Calculated properties

inverse spinel Mg2TiO4 [Imma] (+1.5% biaxial strain in the (010) plane) was studied in GGA-PBEsol, where its d<sub>max</sub> from Mg to its first coordination shell equals 2.136 Å and its strain perpendicular to the (010) plane equals -0.826 %.
magnesium niobium oxide (Mg<sub>3</sub>Nb<sub>2</sub>O<sub>8</sub>) [C2/m, No. 12] (uniaxially strained by -3% along [100]) was studied in r²SCAN, where its d<sub>max</sub> from Mg to its first coordination shell equals 2.101 Å and its average Poisson strain equals 1.212 %.